Computed values

With DFT-HSE06, we obtain for orthorhombic CsRb2LiBr4 (Cmcm, orthorhombic) a computed least direct gap of 5.40 eV, a computed band gap with spin-orbit coupling of 5.26 eV and a computed least direct gap with spin-orbit coupling of 5.26 eV.
Calculations on V2RhIr3 (Cmmm) with DFT-r2SCAN yield an elastic constant (C11) of 475 GPa, an elastic constant (C12) of 228 GPa, an elastic constant (C13) of 232 GPa, an elastic constant (C22) of 481 GPa, an elastic constant (C23) of 213 GPa and an elastic constant (C33) of 470 GPa.
Calculations on triclinic LiHCO3 (P-1, triclinic) with r²SCAN+rVV10 yield a hole mass (at 14° from [011]) of 2.0 m_e, a hole mass (at 12° from [1−11]) of 2.9 m_e and a hole mass (at 16° from a) of 30 m_e.
Calculations on tetragonal ZrTi2AgN (P4/mmm, tetragonal) with DFT-r2SCAN yield a quadrupole coupling size (Ti) of 47.5 MHz, a highest NQR line (Ti) of 10.2 MHz, a field gradient Vzz (Ag) of 0.53 ×10²¹ V/m², a field gradient's asymmetry (Ag) of 0.00, a field gradient Vzz (N) of 0.40 ×10²¹ V/m² and a field gradient's asymmetry (N) of 0.00.